First-principles data

Formula	Space group	System	Method	Remark	Result
hafnon (HfSiO4)	-	La_Hf–H_i pair, net charge 0 e	r²SCAN	such values missed their lab check	initial-state O 1s binding-energy shift from the perfect crystal (one atom 3.1 Å from the defect's centre) -0.46 eV; initial-state O 1s binding-energy shift from the perfect crystal (one atom 3.2 Å from the defect's centre) 0.17 eV; initial-state O 1s binding-energy shift from the perfect crystal (one atom 3.3 Å from the defect's centre) -0.31 eV; initial-state O 1s binding-energy shift from the perfect crystal (one atom 3.4 Å from the defect's centre) -0.51 eV; initial-state O 1s binding-energy shift from the perfect crystal (one atom 3.6 Å from the defect's centre) 0.05 eV; initial-state O 1s binding-energy shift from the perfect crystal (one atom 3.8 Å from the defect's centre) -0.31 eV
cubic Y2O3	-	F_O–N_O pair, net charge 0 e	r²SCAN	such values missed their lab check	initial-state O 1s binding-energy shift from the perfect crystal (one atom 2.8 Å from the defect's centre) 0.05 eV; initial-state O 1s binding-energy shift from the perfect crystal (one atom 2.9 Å from the defect's centre) 0.07 eV; initial-state O 1s binding-energy shift from the perfect crystal (one atom 3.0 Å from the defect's centre) 0.06 eV; initial-state O 1s binding-energy shift from the perfect crystal (one atom 3.1 Å from the defect's centre) -0.09 eV; initial-state O 1s binding-energy shift from the perfect crystal (one atom 3.4 Å from the defect's centre) 0.02 eV; initial-state O 1s binding-energy shift from the perfect crystal (one atom 3.7 Å from the defect's centre) 0.02 eV
cuprite Cu2O	-	Zn_Cu–H_i pair, net charge 0 e	r²SCAN	such values missed their lab check	initial-state O 1s binding-energy shift from the perfect crystal (one atom 2.1 Å from the defect's centre) -0.34 eV; initial-state O 1s binding-energy shift from the perfect crystal (one atom 2.5 Å from the defect's centre) 0.08 eV; initial-state O 1s binding-energy shift from the perfect crystal (one atom 2.9 Å from the defect's centre) -0.41 eV; initial-state O 1s binding-energy shift from the perfect crystal (mean over 2 atoms 3.0 Å from the defect's centre) -0.07 eV; initial-state O 1s binding-energy shift from the perfect crystal (one atom 3.4 Å from the defect's centre) -0.12 eV
cubic Sc2O3	-	F_O–Vac_O pair, net charge -1 e	r²SCAN	such values missed their lab check	initial-state O 1s binding-energy shift from the perfect crystal (one atom 2.0 Å from the defect's centre) -0.08 eV; initial-state O 1s binding-energy shift from the perfect crystal (one atom 3.1 Å from the defect's centre, the lower in value of 2 sorts there) -0.15 eV; initial-state O 1s binding-energy shift from the perfect crystal (one atom 3.1 Å from the defect's centre, the higher in value of 2 sorts there) -0.03 eV; initial-state O 1s binding-energy shift from the perfect crystal (one atom 3.2 Å from the defect's centre) -0.15 eV; initial-state O 1s binding-energy shift from the perfect crystal (one atom 3.3 Å from the defect's centre) -0.05 eV; initial-state O 1s binding-energy shift from the perfect crystal (one atom 3.8 Å from the defect's centre) -0.02 eV
beta-Ga2O3	C2/m, #12	Be_Ga–Ge_Ga pair, charge state 0, at the Ga site coordinated by 4 O at 1.84–1.87 Å	r²SCAN	such values missed their lab check	initial-state O 1s binding-energy shift from the perfect crystal (one atom 3.1 Å from the defect's centre) 0.72 eV; initial-state O 1s binding-energy shift from the perfect crystal (one atom 3.6 Å from the defect's centre) 0.08 eV
HfZrO4	Pc, #7	F_O–Sr_Hf pair, polar orthorhombic polymorph, (001) planes occupied alternately by hafnium and zirconium, defect of net charge -1 at the oxygen position 2.04 to 2.13 Å from 2 Hf and 2.17 Å from 1 Zr	r²SCAN	such values missed their lab check	initial-state O 1s binding-energy shift from the perfect crystal (one atom 3.1 Å from the defect's centre) -0.13 eV; initial-state O 1s binding-energy shift from the perfect crystal (one atom 3.2 Å from the defect's centre) -0.63 eV; initial-state O 1s binding-energy shift from the perfect crystal (one atom 3.3 Å from the defect's centre) -0.10 eV; initial-state O 1s binding-energy shift from the perfect crystal (one atom 3.4 Å from the defect's centre) -0.13 eV; initial-state O 1s binding-energy shift from the perfect crystal (one atom 3.5 Å from the defect's centre, the lower in value of 2 sorts there) -0.51 eV; initial-state O 1s binding-energy shift from the perfect crystal (one atom 3.5 Å from the defect's centre, the higher in value of 2 sorts there) -0.16 eV
hexagonal La2O3	-	Al_La–Ge_La pair, net charge -1 e	r²SCAN	such values missed their lab check	initial-state O 1s binding-energy shift from the perfect crystal (mean over 2 atoms 4.4 Å from the defect's centre) -0.45 eV; initial-state O 1s binding-energy shift from the perfect crystal (one atom 4.5 Å from the defect's centre) -0.31 eV; initial-state O 1s binding-energy shift from the perfect crystal (one atom 4.9 Å from the defect's centre) -0.11 eV; initial-state O 1s binding-energy shift from the perfect crystal (one atom 5.3 Å from the defect's centre) -0.39 eV
rhombohedral LaAlO3	R-3c	Ca on La's site next to a vacancy of O, charge +1	r²SCAN	such values missed their lab check	initial-state O 1s binding-energy shift from the perfect crystal (one atom 4.0 Å from the defect's centre) 0.04 eV; initial-state O 1s binding-energy shift from the perfect crystal (mean over 2 atoms 4.2 Å from the defect's centre) 0.41 eV